clean (111) surface of copper, surface Cu atom (bonded to 9 Cu, and to Cl of the adsorbate; level with the adsorbate-free surface's top heavy atom; one of 5 alike) beside the adsorbed product of the step WCl5 → WCl4* + Cl*, adsorption density 1.14 nm⁻²; RPBE ΔSCF on r2SCAN+rVV10 geometries (remark: its lab check passed, but had no case like this; may be in another magnetic state; the product may have lower forms); Cu 2p3/2 BE (vs. E_F, one-point calibration to experiment): 932.45 eV; Cu 2p3/2 chemical shift referenced to the substrate's own Cu 2p3/2 line: -0.36 eV